DFT-r2SCAN gives a (150)-oriented surface of B1 Mo1 Ti1 (No. 63) an E_vac − EF of 4.63 eV.
r2SCAN+rVV10 predicts that the (21-31) surface of SrPt5 (P6/mmm) has an E_vac − EF of 4.59 eV.
DFT-r2SCAN predicts that a (001)-oriented surface of CrB-type NbB (No. 63) has an E_vac − EF of 3.41 eV. When NbB (Cmcm) is measured, the work function is 3.58 eV (extrapolated to 0 K from linear high-temperature dependence).
DFT-PBEsol gives the (211) surface of UMn (Fd-3m) an E_vac − EF of 3.68 eV.
DFT-PBEsol predicts that a (013)-oriented surface of Cu2 In1 Sr2 (No. 71) has an E_vac − EF of 3.03 eV.
DFT-r2SCAN gives a (510)-oriented surface of Nb4 Ru1 (No. 12) an E_vac − EF of 4.37 eV.
DFT-r2SCAN gives a (11-26)-oriented surface of B2 Fe7 Sc3 (No. 166) an E_vac − EF of 3.80 eV.
DFT-r2SCAN gives the (110) surface of Fe5Co4 (I4/mmm) an E_vac − EF of 4.93 eV.
DFT-r2SCAN predicts that a (112)-oriented surface of Co1 Sn2 (No. 140) has an E_vac − EF of 4.44 eV.
DFT-r2SCAN gives a (102)-oriented surface of B2 Co1 Fe4 Si1 (No. 140) an E_vac − EF of 4.66 eV.
DFT-PBEsol gives a (103)-oriented surface of B1 C2 Y2 (No. 139) an E_vac − EF of 3.45 eV.
r2SCAN+rVV10 gives a (100)-oriented surface of Sb1 Sc4 Te3 (No. 139) an E_vac − EF of 3.27 eV.
DFT-r2SCAN predicts that a (001)-oriented surface of Ni2 P4 Sr1 (No. 70) (nonmagnetic calculation) has an E_vac − EF of 3.16 eV.
DFT-r2SCAN gives a (130)-oriented surface of Ba1 Cu1 Mg2 (No. 63) an E_vac − EF of 2.97 eV.
DFT-r2SCAN predicts that a (13-1)-oriented surface of Ge1 Pt5 (No. 12) has an E_vac − EF of 5.50 eV.
DFT-r2SCAN gives a (103)-oriented surface of Cu2 Si2 Sr1 (No. 139) an E_vac − EF of 3.49 eV.
DFT-r2SCAN gives a (10-10)-oriented surface of Nb2CAs MAX phase an E_vac − EF of 4.30 eV.
DFT-r2SCAN gives a (001)-oriented surface of Co4 Fe2 Ga1 Si1 (No. 123) an E_vac − EF of 4.15 eV.
DFT-r2SCAN predicts that a (023)-oriented surface of Bi1 S2 Y4 (No. 63) has an E_vac − EF of 3.11 eV.
r2SCAN+rVV10 gives a (110)-oriented surface of La4 Sb1 Te4 Th1 (No. 87) an E_vac − EF of 2.65 eV.
DFT-r2SCAN gives a (111)-oriented surface of In11 S16 (No. 115) an E_vac − EF of 5.74 eV.
DFT-r2SCAN predicts that a (10-10)-oriented surface of Ge1 N1 Ti2 (No. 194) has an E_vac − EF of 3.57 eV.
DFT-r2SCAN gives a (10-16)-oriented surface of In1 Pt2 Y1 (No. 194) an E_vac − EF of 3.56 eV.
DFT-r2SCAN predicts that the (01-18) surface of Fe3Co2 (R-3m) has an E_vac − EF of 4.51 eV.
DFT-r2SCAN predicts that a (100)-oriented surface of Mn1 Pd1 Sb6 (No. 12) has an E_vac − EF of 4.61 eV.
DFT-r2SCAN predicts that a (11-24)-oriented surface of B4 Sc1 Y1 (No. 191) has an E_vac − EF of 3.31 eV.
DFT-r2SCAN predicts that a (20-1)-oriented surface of P2 Pd3 Sr1 (No. 12) has an E_vac − EF of 3.80 eV.
DFT-r2SCAN predicts that a (112)-oriented surface of Ho2 Ir2 Si1 (No. 71) has an E_vac − EF of 3.65 eV.
DFT-PBEsol predicts that a (101)-oriented surface of Sb1 Ti2 Zr1 (No. 63) has an E_vac − EF of 3.59 eV.
DFT-r2SCAN predicts that a (103)-oriented surface of Lu1 Pt2 Si2 (No. 139) has an E_vac − EF of 4.29 eV.
DFT-r2SCAN predicts that a (001)-oriented surface of Ca1 Ge2 Mn2 (No. 139) has an E_vac − EF of 2.63 eV.
r2SCAN+rVV10 predicts that a (10-2)-oriented surface of Ge1 Sb3 Te6 (No. 11) has an E_vac − EF of 4.83 eV.